Simulation summary

1. Ta5B2P (I4/mcm): r²SCAN states at the Fermi level 0.17 per eV per atom